Calculated properties

* P21/c ZrO2 co-doped with 6.25% Al and 3.12% Ge on the cation sublattice, charge-compensated by vacancies on 1.56% of O sites, stress-free, Zr29Al2GeO63 SQS supercell, one configuration: GGA-PBEsol (remark: not checked against measurements) average high-frequency dielectric constant ε∞ 5.15
* NF3 adsorbate on the (101) surface of α-cristobalite SiO2 bearing 2.4 Me3SiO– and 2.4 OH groups per nm², molecular adsorption, coverage 0.61 nm⁻²: rev-vdW-DF2//r2SCAN+rVV10 (remark: not checked against measurements; one of several forms of this termination; at best metastable, as a reacted form is lower in r2SCAN+rVV10) binding energy to the surface (negative if bound) -0.19 eV
* Cu9S5 (R-3m), r2SCAN structure: HSE ρλ along the a axis at constant λ 23.6 ×10⁻¹⁶ Ω m², ρλ along the c axis at constant λ 93.6 ×10⁻¹⁶ Ω m², ρ0λ from the directionally averaged conductivity in the constant-mean-free-path approximation 31.4 ×10⁻¹⁶ Ω m²
* the reaction N2H4* → 2 NH2* on Mo(110) precovered with 3.6 Br per nm², 1.12 nm² cell: rev-vdW-DF2 (remark: not checked against measurements) reaction energy E_rxn, non-interacting separate adsorbates -2.57 eV
* gallium zinc oxide (amorphous, 2 Ga per 1 Zn), Ga atom (bonded to 4 O at 1.80 to 1.89 Å) (the higher in coupling of 2 such), pristine, quenched model 2: HSE06 on r2SCAN geometries (remark: such values missed their lab check; a learned potential made the glass; the sign means little, as η is near 1) C_Q(⁷¹Ga) -11.6 MHz
* gaseous MoOCl(OiPr), name: chloro(isopropoxo)oxomolybdenum: ωB97M-V without VV10//ωB97X-D3(BJ) (remark: not checked against measurements) isotropic static electronic polarizability 14.7 Å^3
* nitrogen-on-oxygen substitutional defect in amorphous indium-gallium-zinc oxide (In:Ga:Zn molar ratio of 2:2:1), original site bonds O–Ga 1.83 Å, O–Zn 1.99 Å, O–In 2.18 Å, EF = E_CBM, chemical potentials from ½N2 and ½O2: DD-PBE0 (remark: a learned potential made the glass; not checked against measurements, and a related check on crystals missed; a single hole may be bound too weakly; one site in one model) ΔEf (charge 0) 4.83 eV
* amorphous InGaZnO4 with a surface OH concentration of 6.9 per nm², reaction O-H* + O-Sn(NMe2)3* → (O)2Sn(NMe2)2* + HNMe2 (later ligand exchange; following O-H* + Sn(NMe2)4 → O-Sn(NMe2)3* + HNMe2; the grafted Sn is bonded to two O of the surface), 1.16 nm² supercell: r2SCAN+rVV10 (remark: not checked against measurements; one patch of a glass that a learned potential made; other bonds change too) overall reaction energy, products separated 2.60 eV, reaction energy with products still adsorbed 0.78 eV, product desorption energy 1.82 eV
* dissociative electron ionisation of an isolated NbS molecule into Nb⁺, neutral S and 2 outgoing electrons: ωB97M-V//ωB97X-D3(BJ) (remark: not checked against measurements; unsure, as CCSD(T) disagrees; an atom's spin-orbit lowering may be too small) minimum energy thermochemically required for the reaction at 0 K 11.76 eV
* zinc blende AlP, vacancy on the P sublattice, charge state +1: HSE (remark: a lower structure may have been missed; this charge state may not be the stable one) vacancy–Al distance (4 nearest Al atoms) 2.34 Å
* gallium and niobium co-doped tetragonal-phase ZrO2 (P42/nmc), at 6.25% and 6.25% of cation sites, respectively, stress-free, Zr28Ga2Nb2O64 SQS supercell, one configuration: HSE (remark: not checked against measurements; the tetragonal cell is distorted, and is tetragonal only on average) minimum pseudocubic lattice parameter 5.061 Å, intermediate-length cell edge in the pseudocubic setting 5.064 Å, maximum pseudocubic lattice parameter 5.252 Å
* CH3C(CH3)NH_ads → CH3C(CH3)N_ads + H_ads on silicon-terminated TaSi2(10-12): harmonic transition-state theory on RPBE//rev-vdW-DF2 (remark: the surface itself rearranges) log10 of the forward rate constant in s⁻¹ at 200 °C 3.4, log10 of the forward rate constant in s⁻¹ at 300 °C 5.2, log10 of the forward rate constant in s⁻¹ at 400 °C 6.5, log10 kb (s⁻¹ per site, unit coverages) at 300 °C -1.9, log10 of the fraction of gas-phase collisions with the surface that lead to reaction at 300 °C -9.1